crystal; space group; method; result
Ni2Pd8Ag; C2/m; DFT (r2SCAN); "μ_0M_s 0.32 T; spin polarization at E_F -50 %"
tetragonal GaCrAsO6; P42nm, tetragonal; r2SCAN+U; μ_0M_s 0.27 T
LaFe3Al9; C2/m; DFT (r2SCAN); "μ_0M_s 0.29 T; spin polarization at E_F -21 %"
triclinic SrAg2NpBr8; P-1, triclinic; r2SCAN+rVV10; μ_0M_s 0.092 T
cubic Sc4Ru7As6; Im-3m, cubic; DFT (r2SCAN); "μ_0M_s 0.025 T; spin polarization at E_F 23 %"
rhombohedral Sc2Ru3Cu; R-3m, rhombohedral; DFT (r2SCAN); "μ_0M_s 0.11 T; spin polarization at E_F 37 %"
monoclinic NpH2F4; P2/m, monoclinic; r2SCAN+rVV10; μ_0M_s 0.33 T
K3NaCr2Br9; P-3m1; r2SCAN+U+rVV10; μ_0M_s 0.19 T
trigonal CsNaPuBr6; P-31c, trigonal; r2SCAN+rVV10; μ_0M_s 0.13 T
Hf3VSe8; R-3m; r2SCAN+rVV10; "μ_0M_s 0.044 T; spin polarization at E_F 62 %"
tetragonal WMo4Cr; P4/mmm, tetragonal; DFT (r2SCAN); "μ_0M_s 0.041 T; spin polarization at E_F -13 %"
monoclinic Cu2Co3Mn3O16; Cm, monoclinic; r2SCAN+U; μ_0M_s 0.29 T
trigonal Fe12N5; P-31m, trigonal; DFT (r2SCAN); "μ_0M_s 1.13 T; spin polarization at E_F -7 %"
monoclinic CaMnF4; C2/c, monoclinic; r2SCAN+U; μ_0M_s 0.74 T
rhombohedral Cs3Ac3PuO8; R-3m, rhombohedral; r2SCAN+U; μ_0M_s 0.13 T
triclinic C12H12CuN2O8; P-1, triclinic; r2SCAN+rVV10; μ_0M_s 0.037 T
rhombohedral KReF6; R-3m, rhombohedral; DFT (r2SCAN); μ_0M_s 0.19 T
Ba2EuV2O8; R-3m; DFT (r2SCAN); μ_0M_s 0.41 T
D022-ordered CrNi3; -; DFT (r2SCAN); "μ_0M_s 0.10 T; spin polarization at E_F -24 %"
tetragonal ZrNbO4; I41md, tetragonal; DFT (r2SCAN); "μ_0M_s 0.16 T; spin polarization at E_F 100 %"
MgCoMnF6; P-31c; r2SCAN+U; μ_0M_s 0.22 T
monoclinic Na2UV2O6; C2/m, monoclinic; r2SCAN+U; μ_0M_s 0.49 T
rhombohedral K6ZnF12; R-3, rhombohedral; DFT (r2SCAN); "μ_0M_s 0.13 T; spin polarization at E_F -100 %"
LiPbNp2O8; C2/m; DFT (r2SCAN); "μ_0M_s 0.065 T; spin polarization at E_F 100 %"